{"formula": "4-layer stack of H-MoTe2 in AbA BcB AbA BaB stacking", "case": "sites lettered from the bottom, anions in capitals", "xc": "HSE06 on r²SCAN+rVV10 geometries", "remark": "not checked against measurements", "layer 1 contribution to the CBM (layers counted from the bottom) [%]": 9, "layer 2 contribution to the CBM (layers counted from the bottom) [%]": 22, "layer 3 contribution to the CBM (layers counted from the bottom) [%]": 44, "layer 4 contribution to the CBM (layers counted from the bottom) [%]": 24}
{"formula": "As substituting for Si at the Σ7 (321)[-111] symmetric tilt grain boundary in diamond-cubic Si", "case": "charge +1, one solute atom per 1.66 nm²", "xc": "HSE06", "remark": "not checked against measurements; no finite-size charge correction", "E_seg,min (from a bulk Si substitutional site, negative if bound) [eV]": -0.31}
{"formula": "gas-phase reaction HfF4(PH3) → HfF4 + PH3", "xc": "a collision-limit estimate on ωB97M(2)//PBE0-D3(BJ)", "remark": "not checked against measurements", "log10 k∞ (s⁻¹), upper bound, 200 °C": 11.8, "log10 k∞ (s⁻¹), upper bound, 300 °C": 12.6}
{"formula": "amorphous indium-gallium oxide (1:1 In:Ga)", "case": "Ga atom (neighbours O at 1.79, 1.83, 1.92, 1.99 and 2.12 Å; nearest metal Ga at 2.88 Å; 2.44 Å from the defect) at interstitial H (charge +1; as a hydroxyl; nearest metals Ga at 2.4 Å, In at 2.6 Å, Ga at 2.9 Å, In at 3.0 Å and In at 3.2 Å)", "xc": "LAK ΔSCF on r²SCAN geometries", "remark": "not checked against measurements; a learned potential made the glass; without the cell's charged background, about 0.2 eV higher per unit of positive charge", "ΔBE(Ga 2p) relative to the Ga mean in the defect-free film [eV]": 0.14}
{"formula": "hafnium mononitride", "sg": "Fm-3m", "case": "shear displacement of 1/2[110] across the (001) slip plane", "xc": "PBEsol on r²SCAN geometries", "remark": "not checked against measurements", "γ_usf with in-plane atomic positions held fixed and relaxation along the plane normal [mJ/m²]": 2573}
{"formula": "reaction Ni(tmeda)Cl* → NiCl* + tmeda* on Si-terminated NiSi2(111)", "case": "tmeda: tetramethylethylenediamine", "xc": "rev-vdW-DF2", "remark": "this method missed its lab check; the barrier may be far too high, as the path may not begin at the reactant's lowest pose", "activation energy from the adsorbed reactant [eV]": 0.69}
{"formula": "bare Al(111) following sulfur adsorption, 14.5 × 10¹⁴ cm⁻² S added", "case": "0.83 nm² cell", "xc": "rev-vdW-DF2//r²SCAN+rVV10", "remark": "a rebuilt layer, which a real surface needn't reach; r2SCAN+rVV10 missed its lab check on level shifts", "E_vac − EF [eV]": 4.24, "modification-induced work function change, ΔΦ [eV]": 0.00}
{"formula": "MgO", "sg": "Fm-3m", "case": "vacancy of Mg, charge +1, spin 3/2, about C2v symmetry, nucleus: O with 5 Mg at 2.12 to 2.23 Å, with the most spin, mean of 2 alike", "xc": "HSE06", "remark": "HSE06, which gave the structure, may spread the hole too far", "¹⁷O A-tensor eigenvalue of smallest magnitude [MHz]": 22.5, "¹⁷O principal hyperfine coupling constant (middle by magnitude) [MHz]": 23.5, "principal component of A(¹⁷O) with the largest absolute value [MHz]": -91.6, "core-polarization contribution to the ¹⁷O isotropic hyperfine coupling constant [MHz]": 32.4}
{"formula": "thermal ALD, film: WSi2, starting surface: tetragonal WSi2(112), Si-terminated, pulse sequence: WF6, SiH2Cl2", "case": "doses: 10 Pa for 2 s then 100 Pa for 10 s, with 5 s purges", "xc": "a mean-field microkinetic model on rev-vdW-DF2 (worse than guessing on published processes)", "remark": "this model missed its lab check; some by-products' volatility is assumed; saturation is unsure, as dense layers rebuild the surface; self-limited growth, off the film's composition", "net areal density of Si atoms added per cycle at 400 °C [atoms/nm²]": 0.00, "net areal density of W atoms added per cycle at 400 °C [atoms/nm²]": 0.24}
{"formula": "the gas-phase dissociative electron attachment e⁻ + MgH(OMe) → MgH + OCH3⁻", "xc": "ωB97M-V//ωB97X-D3(BJ)", "remark": "not checked against measurements", "thermochemical threshold at 0 K [eV]": 2.70}
{"formula": "α-cristobalite SiO2(101) with 4.9 single silanols per nm²", "case": "band of the bend of OH bonded to Si (mixed with the motion of the slab's own bonds; Si-O stretch of OH bonded to Si; 2 modes per cell) at the reacting site before the step O-H* + Hf(NEtMe)4 → O-Hf(NEtMe)3* + HNEtMe, 1.6 nm² cell", "xc": "rev-vdW-DF2", "remark": "not checked against measurements", "IIR per cell (E ⊥ surface) [km/mol]": 11}
{"formula": "a-InGaZnO4", "case": "O atom (bonded to 2 In, 1 Ga and 1 Zn; 3.06 Å from the defect) at interstitial H (charge -1; as a hydroxyl; nearest metals Ga at 2.4 Å, Ga at 2.6 Å, Zn at 2.9 Å, In at 2.9 Å and Zn at 3.0 Å)", "xc": "HSE06 on r²SCAN geometries", "remark": "such values missed their lab check; a learned potential made the glass; it may ionize in a larger cell; metals trap two of the electrons, and in HSE06 such forms are almost never as stable as charge +1; includes a lasting rearrangement of the glass", "¹⁷O C_Q [MHz]": 5.18}
{"formula": "polar orthorhombic (Pca21) ZrO2 with Cd on 3.12% of the cation sites and compensating vacancies on 1.56% of the O sites", "case": "stress-free, one quasi-random Zr31CdO63 cell", "xc": "PBEsol", "remark": "not checked against measurements", "bulk modulus K (VRH) [GPa]": 203, "Hill shear modulus, GH [GPa]": 96}
{"formula": "bare Cu(111) following hydrogen adsorption, 4.6 × 10¹⁴ cm⁻² H added", "case": "0.66 nm² cell", "xc": "r²SCAN+rVV10", "mean Bader charge before modification of surface Cu bonded to 1 H of the added atoms [e]": -0.03, "mean net atomic charge (Bader) after modification, surface Cu with 1 added H neighbors [e]": 0.08, "mean d(Cu–Cu) of intact back bonds, pre-modification, surface Cu receiving 1 added H [Å]": 2.513, "post-modification average Cu–Cu back-bond distance (unbroken bonds) at surface Cu sites with 1 added H [Å]": 2.521}
{"formula": "gas-phase reaction Al(CH2CHCH2)(CH3)2 → Al(CH3) + CH3CH2CHCH2", "xc": "RPBE//PBE0-D3(BJ)", "remark": "the same calculation in ωB97M-V missed its lab check on main-group barriers", "enthalpy of activation at 298 K for a single step [kJ mol⁻¹]": 231.5}
{"formula": "a free-standing (110) film of 5 cation layers cut from rock salt (Fm-3m) ZnO", "case": "bare", "xc": "HSE06 on r²SCAN+rVV10 geometries", "remark": "not checked against measurements; unsure, as the film's gap is nearly or fully closed in r2SCAN+rVV10", "surface energy (mean of both faces) [J/m^2]": 1.66, "relative energy (bulk P63mc wurtzite taken as zero) [meV per cation]": 797.2}
{"formula": "gaseous MoCpCl(CO)2", "case": "name: dicarbonylchloro(cyclopentadienyl)molybdenum", "xc": "ωB97X-D3(BJ)", "remark": "a ground state's spin is unsure", "∠(Cl–Mo–Cp_cent) [deg]": 126}
{"formula": "*AlHI2 → *AlHI + *I on the Al/Rh-terminated RhAl(110) facet", "xc": "harmonic transition-state theory on rev-vdW-DF2", "remark": "this method missed its lab check on barriers; a bond is so stretched that an adsorbate may be little more than its pieces", "log10(k1/s⁻¹), forward step, T = 200 °C": 11.0, "log10(k1/s⁻¹), forward step, T = 300 °C": 11.2, "log10(k1/s⁻¹), forward step, T = 400 °C": 11.3, "log₁₀(k_−1/s⁻¹), reverse step, per site with θ = 1 for each reacting adsorbate, T = 300 °C": 7.5}
{"formula": "the reaction Mo(C6H6)* + O* → Mo* + cyclo[CH(O)CHCHCHCHCH]* on Mo(110)", "xc": "RPBE//rev-vdW-DF2", "remark": "this method puts whole depositions too far uphill", "reaction energy with each species adsorbed separately [eV]": 1.82}
{"formula": "otherwise adsorbate-free Si(001) 2×1 surface with one C atom in the subsurface directly under the adsorption site", "case": "reaction PH2* → PH* + H* (decomposition of an adsorbed fragment; the group's H moves to a surface Si atom that is three or more bonds from its site, and its P atom bonds to a surface Si atom that is two bonds from its site) at the two atoms of one dimer (Si-PH2 and Si-H), 2.36 nm² cell", "xc": "RPBE//r²SCAN+rVV10", "remark": "r2SCAN+rVV10 missed its lab check on barriers", "forward barrier from an intermediate state [eV]": 0.77, "barrier for the reverse reaction [eV]": 1.96}
{"formula": "gas-phase dissociation Ga(allyl)2⁻ → Ga(allyl) + allyl⁻", "xc": "ωB97M-V//ωB97X-D3(BJ)", "remark": "not checked against measurements", "dissociation energy at 0 K [eV]": 1.67}
{"formula": "hydrogenated amorphous silicon carbide (a-SiC:H, 42 at.% H, Si40C44H60 cell)", "case": "reaction Si-C + H2 → Si-H + H-C of one molecule with one Si-C bond, at one 1.88 Å bond picked as typical, with the attacked Si bonded to 1 H and 3 C, and the leaving C to 2 H and 2 Si at angles of 108°, 111° and 112° to the bond, with the molecule beside it, before it reacts", "xc": "r²SCAN+rVV10", "remark": "the glass is a bond-switching model", "leaving-group distance d(Si–C_lg) at the attacked Si [Å]": 1.88, "d(Si–H) between the attacked atom and the attacking atom from the molecule [Å]": 3.18, "H(attacking)–H(transferred) distance [Å]": 0.74, "interatomic distance between the departing C and the migrating H [Å]": 3.14}
{"formula": "NiAl", "sg": "Pm-3m", "case": "Si migration by the vacancy mechanism, on Al's site, paired with a vacancy of Al", "xc": "r2SCAN", "remark": "not checked against measurements; an upper bound; activation energies built on it missed their lab check", "activation energy for migration in three dimensions [eV]": 2.03, "peak energy of the highest impurity–vacancy exchange step, measured from the most strongly bound impurity–vacancy pair [eV]": 1.94}
{"formula": "Cu2O(100) with 5.6 bridging OH per nm² (a model of copper's native oxide)", "case": "reaction C4H12NSi* + H2O → C4H13NOSi + H* at a full inhibitor layer of bis(dimethylamino)dimethylsilane (bound by SiMe2(NMe2)2 + H* → SiC4H12N* + C2H7N; 1.4 per nm²), 1.43 nm² cell, gas at 10 Pa", "xc": "transition-state theory on r²SCAN+rVV10", "remark": "this method missed its lab check on layers' densities and losses; with estimated vibrations", "log10(ν / s⁻¹) of the reaction out of the adsorbed state at 250 °C": 11.7, "decadic logarithm of the rate coefficient in s⁻¹ for reaction out of the adsorbed state at 250 °C": -4.4}
{"formula": "transition state of the gas-phase ligand exchange Pt(acac)2 + SiH2Cl2 → Pt(acac)Cl + SiH2ClOC(CH3)(CHC(CH3)(O))", "case": "singlet path, step 1 of 2; acac: acetylacetonate", "xc": "ωB97X-D3(BJ)", "Si-O bond distance (bond that forms during the reaction) [Å]": 2.07, "Mayer bond order for the silicon–oxygen bond established in the course of the reaction": 0.38}
{"formula": "zinc-blende boron monophosphide", "sg": "F-43m", "case": "Ru substituting for B", "xc": "DD-RSH-CAM", "most positive stable charge [e]": 1, "lowest stable defect charge state [e]": -1}
{"formula": "diamond-cubic Ge", "sg": "Fd-3m", "case": "Y on Ge's site, charge -1, Y relaxed off the site, no free-carrier scattering", "xc": "r²SCAN + T-matrix and Boltzmann transport", "remark": "this method missed its lab check on dopants that give free carriers; rough, as it's largely extrapolated to long waves; rough, as an atom is too loosely held to be harmonic", "lattice thermal conductivity (LTC) with 1 × 10^21 defects/cm^3 at T = 300 K [W/(m K)]": 6.35}
{"formula": "β-Ga2O3 (C2/m) with substitutional Ta_Ga at a concentration of 3.2×10²¹ cm⁻³ (8.33% of Ga sites)", "case": "periodic array of neutral dopants, site beside 6 O, at the undoped r2SCAN lattice, no spin-orbit coupling", "xc": "HSE06 on r²SCAN geometries", "remark": "not checked against measurements; dopant states pin the Fermi level, so the carrier count is an estimate", "theoretical average majority-spin in-gap impurity band energy relative to the VBM [eV]": 4.04, "theoretical in-gap impurity band minimum above the VBM (majority spin) [eV]": 3.78, "theoretical energy above Ev of the top of the majority-spin impurity band in the band gap [eV]": 4.14, "occupancy of the majority-spin in-gap impurity band [%]": 100, "degree of localisation on Ta of the majority-spin impurity band in the gap [%]": 78, "weight of the majority-spin in-gap impurity band on the neighbors of Ta [%]": 10}
{"formula": "CHF3 precursor or reactant on an unpassivated monoclinic HfO2(-111) surface", "case": "coverage 0.76 per nm², intact", "xc": "r²SCAN+rVV10", "surface distortion energy [eV]": 0.07, "adsorbate contribution to the deformation energy [eV]": 0.06, "adsorbate-surface interaction energy E_int at the adsorbed geometry [eV]": -0.89, "non-local dispersion part of the adsorption energy [eV]": -0.25, "change in vibrational zero-point energy (ZPE) due to adsorption [eV]": 0.02, "highest adsorbate harmonic frequency [cm⁻¹]": 3036}
{"formula": "gas-phase reaction Al(CH3)3 + cyclo[OSiH2OSiH2OSiH2] → Al(OSiH2OSiH2OSiH2CH3)(CH3)2", "case": "second reactant: a molecular model of a siloxane ring of three Si; surface modeled: silica", "xc": "transition-state theory with Eckart tunneling on ωB97M-V//ωB97X-D3(BJ)", "remark": "not checked against measurements", "log10 of the reaction efficiency k/k_coll at 100 °C in the high-pressure limit": -9.5, "log10 of the reaction efficiency k/k_coll at 200 °C in the high-pressure limit": -8.6, "log10 of the reaction efficiency k/k_coll at 300 °C in the high-pressure limit": -8.0, "log10 of the reaction efficiency k/k_coll at 400 °C in the high-pressure limit": -7.6}
{"formula": "F-43m InAs containing 6.6×10²⁰ cm⁻³ of Cd_In defects (3.7% of In sites)", "case": "periodic array of neutral dopants, at the undoped r2SCAN+rVV10 lattice, no spin-orbit coupling", "xc": "TASK on r²SCAN geometries", "remark": "not checked against measurements", "number of free holes per dopant atom": 1}
{"formula": "intermediate of the gas-phase ligand exchange Ir(acac)(CO)2 + SiH2Cl2 → IrCl(CO)2 + SiH2ClOC(CH3)(CHC(CH3)(O))", "case": "singlet, with both the old and the new bonds; acac: acetylacetonate", "xc": "r²SCAN-D4//ωB97X-D3(BJ)", "remark": "not checked against measurements", "H − H(separated reactants) at 298 K [kJ mol⁻¹]": 86.4}